Crystal, Case, Theory, Remark, Result
"bare θ-TaN(0001), ending in Ta", "ordered monolayer of the phosphonic acid C8H19O3P (R-PO(OH)2 → RPO3H* + ½ H2, R = octyl), 3.84 molecules per nm², 2 per cell", rev-vdW-DF2, "not checked against measurements; the uncoated surface has a lower, rebuilt form; a head's P has sunk onto the metal, so it's no plain phosphonate; a packing that reacted further is lower, so the layer may not last; a proton has passed between the heads, so the equation gives their average form", "reaction energy per molecule (from the uncoated surface and the gas, negative if favourable) -3.92 eV; reaction energy per area (from the uncoated surface and the gas, negative if favourable) -15.1 eV/nm²"
uncovered β-Ga2O3 (010) surface, "ordered monolayer of the sulfonic acid C12H26O3S (R-SO3H → RSO3* + H*, R = dodecyl, H* on a surface anion), 2.91 molecules per nm², 2 per cell", BEEF-vdW on rev-vdW-DF2 geometries, "not checked against measurements; the uncoated surface has a lower, rebuilt form", "reaction energy per molecule (from the uncoated surface and the gas, negative if favourable) -3.33 eV"
bare AlN(10-10) surface, "ordered monolayer of the thiol C2H6S (R-SH → RS* + H*, R = ethyl, H* on a surface anion), 3.24 molecules per nm², 1 per cell", optB88-vdW on rev-vdW-DF2 geometries, not checked against measurements, "reaction energy per molecule (from the uncoated surface and the gas, negative if favourable) -3.23 eV"
pristine Pt(111), "ordered monolayer of the carboxylic acid C7HF5O2 (R-COOH → RCOO* + ½ H2, R = pentafluorophenyl), 4.28 molecules per nm², 2 per cell", optB88-vdW on rev-vdW-DF2 geometries, not checked against measurements, "reaction energy per molecule (from the uncoated surface and the gas, negative if favourable) -1.03 eV"
pristine Ir(111), "ordered monolayer of the carboxylic acid C13H10O2 (R-COOH → RCOO* + ½ H2, R = biphenyl-4-yl), 3.93 molecules per nm², 2 per cell", optB88-vdW on rev-vdW-DF2 geometries, not checked against measurements; a thicker slab probably binds a little more strongly, "reaction energy per molecule (from the uncoated surface and the gas, negative if favourable) -1.69 eV"
bare GaN(10-10) surface, "ordered monolayer of the sulfonic acid C10H5F17O3S (R-SO3H → RSO3* + H*, R = 1H,1H,2H,2H-perfluorodecyl, H* on a surface anion), 2.43 molecules per nm², 2 per cell", r²SCAN+rVV10 on rev-vdW-DF2 geometries, not checked against measurements, "reaction energy per molecule (from the uncoated surface and the gas, negative if favourable) -4.92 eV"
bare RuAl(110), "ordered monolayer of the thiol C11H24S (R-SH → RS* + ½ H2, R = undecyl), 3.99 molecules per nm², 1 per cell", r²SCAN+rVV10 on rev-vdW-DF2 geometries, not checked against measurements; r2SCAN+rVV10's magnetism here may be an artefact, "reaction energy per molecule (from the uncoated surface and the gas, negative if favourable) -3.14 eV; work function of the uncoated surface 4.81 eV"
(001) face of bare monoclinic WO3, "ordered monolayer of the carboxylic acid C12H22O2 (R-COOH → RCOO* + H*, R = undec-10-enyl, H* on a surface anion), 1.84 molecules per nm², 1 per cell", rev-vdW-DF2, "not checked against measurements; protons moved, so the layer isn't quite the equation's product", "reaction energy per molecule (from the uncoated surface and the gas, negative if favourable) -1.98 eV; reaction energy per area (from the uncoated surface and the gas, negative if favourable) -3.7 eV/nm²"